We ran r2SCAN+U+rVV10 on CrI6Nb [Cm, No. 8] and found that its mean Cr Bader volume is 12.1 Å^3, its mean Nb Bader volume is 15.4 Å^3 and its mean I Bader volume is 43.9 Å^3. When Sb3Y3Zr2 [P63/mcm, No. 193] is calculated with r2SCAN+rVV10, the mean Y Bader volume is 20.0 Å^3, the mean Zr Bader volume is 18.4 Å^3 and the mean Sb Bader volume is 34.4 Å^3. When CaInZn2 [Fm-3m, No. 225] is calculated with r2SCAN meta-GGA, the mean Ca Bader volume is 13.5 Å^3, the mean Zn Bader volume is 21.0 Å^3 and the mean In Bader volume is 25.4 Å^3. We ran r2SCAN meta-GGA on Ir2SrTaZr [I-4m2, No. 119] and found that its mean Sr Bader volume is 18.3 Å^3, its mean Zr Bader volume is 14.7 Å^3, its mean Ta Bader volume is 17.6 Å^3 and its mean Ir Bader volume is 29.8 Å^3. When fergusonite-type NdO4Ta is calculated with r2SCAN meta-GGA, the mean Nd Bader volume is 15.7 Å^3, the mean Ta Bader volume is 9.7 Å^3 and the mean O Bader volume is 13.6 Å^3. We ran r2SCAN+rVV10 on CaAgSb [P63mc] and found that its mean Ca Bader volume is 14.3 Å^3, its mean Ag Bader volume is 24.0 Å^3 and its mean Sb Bader volume is 35.3 Å^3. We ran r2SCAN meta-GGA on V6GaAl2 [P-1] and found that its mean V Bader volume is 13.0 Å^3, its mean Ga Bader volume is 17.6 Å^3 and its mean Al Bader volume is 14.5 Å^3. We ran r2SCAN meta-GGA on Ag5MgY4 [P4/mmm, No. 123] and found that its mean Y Bader volume is 17.0 Å^3, its mean Mg Bader volume is 7.4 Å^3 and its mean Ag Bader volume is 30.5 Å^3. When Br3RbZn [Cmc21, No. 36] is calculated with r2SCAN+rVV10, the mean Rb Bader volume is 30.7 Å^3, the mean Zn Bader volume is 13.2 Å^3 and the mean Br Bader volume is 38.7 Å^3. When Ir3La6Sb [P21/m, No. 11] is calculated with r2SCAN meta-GGA, the mean La Bader volume is 25.8 Å^3, the mean Ir Bader volume is 35.7 Å^3 and the mean Sb Bader volume is 44.1 Å^3. We ran r2SCAN meta-GGA on AlCu14Zn [Amm2, No. 38] and found that its mean Cu Bader volume is 12.0 Å^3, its mean Zn Bader volume is 12.5 Å^3 and its mean Al Bader volume is 7.2 Å^3. We ran r2SCAN meta-GGA on Sc2RuIrGa4 [Amm2] and found that its mean Sc Bader volume is 11.3 Å^3, its mean Ru Bader volume is 21.6 Å^3, its mean Ir Bader volume is 24.1 Å^3 and its mean Ga Bader volume is 16.2 Å^3. We ran r2SCAN meta-GGA on B7Mg [Imma, No. 74] and found that its mean Mg Bader volume is 5.0 Å^3 and its mean B Bader volume is 8.3 Å^3. When La2Mn2Se5 [Ima2, No. 46] is calculated with r2SCAN+rVV10, the mean La Bader volume is 22.6 Å^3, the mean Mn Bader volume is 13.3 Å^3 and the mean Se Bader volume is 33.2 Å^3. We ran r2SCAN meta-GGA on Ba6Bi2O18Te3 [Immm, No. 71] and found that its mean Ba Bader volume is 23.7 Å^3, its mean Bi Bader volume is 16.0 Å^3, its mean Te Bader volume is 8.5 Å^3 and its mean O Bader volume is 14.5 Å^3. When FO4SV [P-1, No. 2] is calculated with r2SCAN+U, the mean V Bader volume is 7.9 Å^3, the mean S Bader volume is 3.4 Å^3, the mean O Bader volume is 15.0 Å^3 and the mean F Bader volume is 13.9 Å^3. When Eu6NpO12 [R-3, No. 148] is calculated with r2SCAN meta-GGA, the mean Eu Bader volume is 15.4 Å^3, the mean Np Bader volume is 14.3 Å^3 and the mean O Bader volume is 14.5 Å^3. When Br4CoLiNa [I-4, No. 82] is calculated with r2SCAN+U+rVV10, the mean Na Bader volume is 10.5 Å^3, the mean Li Bader volume is 3.8 Å^3, the mean Co Bader volume is 14.3 Å^3 and the mean Br Bader volume is 42.3 Å^3. When Ba2AcPuO6 [P21/c] is calculated with r2SCAN+U, the mean Ba Bader volume is 24.7 Å^3, the mean Ac Bader volume is 21.4 Å^3, the mean Pu Bader volume is 14.7 Å^3 and the mean O Bader volume is 15.8 Å^3. When NiP6Rh [C2/m, No. 12] is calculated with r2SCAN meta-GGA, the mean Ni Bader volume is 11.0 Å^3, the mean Rh Bader volume is 15.6 Å^3 and the mean P Bader volume is 16.2 Å^3. When FrCeAgTe3 [P21/m] is calculated with r2SCAN+rVV10, the mean Fr Bader volume is 44.2 Å^3, the mean Ag Bader volume is 22.5 Å^3, the mean Ce Bader volume is 21.2 Å^3 and the mean Te Bader volume is 45.8 Å^3. We ran r2SCAN meta-GGA on Al2CCoNb3 [Fd-3m, No. 227] and found that its mean Nb Bader volume is 14.7 Å^3, its mean Co Bader volume is 22.4 Å^3, its mean Al Bader volume is 9.9 Å^3 and its mean C Bader volume is 11.3 Å^3. When YbB12 [Fm-3m] is calculated with r2SCAN meta-GGA, the mean Yb Bader volume is 12.4 Å^3 and the mean B Bader volume is 7.6 Å^3. When Rb2Cu3PaCl12 [C2/m] is calculated with r2SCAN+U+rVV10, the mean Rb Bader volume is 28.1 Å^3, the mean Cu Bader volume is 13.0 Å^3, the mean Pa Bader volume is 17.6 Å^3 and the mean Cl Bader volume is 30.6 Å^3.